- C14H13N3OS (space group P-1): r2SCAN+rVV10 ratio of bulk modulus to shear modulus 2.81, longitudinal wave velocity 3.56 km s⁻¹, shear-wave speed cs 1.75 km s⁻¹, Debye-averaged speed of sound 1.96 km s⁻¹, TD 274 K, κ_min 0.86 W/(m K)
- Ca2VO3(AsO4) (space group Cm): DFT-r2SCAN ratio of bulk modulus to shear modulus 2.40, longitudinal wave velocity 6.28 km s⁻¹, shear-wave speed cs 3.25 km s⁻¹, Debye-averaged speed of sound 3.64 km s⁻¹, TD 444 K, κ_min 1.2 W/(m K)
- In2ZnIr (space group P63/mmc): DFT-r2SCAN (remark: metallic, and in good metals electrons carry most of the heat) ratio of bulk modulus to shear modulus 2.74, longitudinal wave velocity 4.18 km s⁻¹, shear-wave speed cs 2.07 km s⁻¹, Debye-averaged speed of sound 2.33 km s⁻¹, TD 262 K, κ_min 0.67 W/(m K)
- Hf2ScSi2 (space group P4/mbm): DFT-r2SCAN (remark: metallic, and in good metals electrons carry most of the heat) ratio of bulk modulus to shear modulus 1.44, longitudinal wave velocity 5.52 km s⁻¹, shear-wave speed cs 3.32 km s⁻¹, Debye-averaged speed of sound 3.67 km s⁻¹, TD 415 K, κ_min 0.98 W/(m K)